Simulation summary

formula & space group & system & method & remark & result \\
\hline
Na4AgI5 & R-3m, #166 & - & r2SCAN meta-GGA & - & mean electron mass 0.32 electron masses \\
Sr2NiSi3 & Pmm2, #25 & neutral missing silicon atom (next to 2 Ni and 1 Si), 24-atom supercell & DFT (PBEsol) & - & density of states within about 0.4 eV of the Fermi level 0.435 states/eV per atom \\
Mg4ZnIn5 (101) & P4/mmm, #123 & 12.6 Å slab & HSE06 hybrid DFT & - & work function 3.77 eV \\
Mg2ZnO3 (100) & Cmc2_1, #36 & 14.7 Å slab & HSEsol & doubtful: it includes the strain energy of another functional's geometry & surface energy 1.51 J/m² \\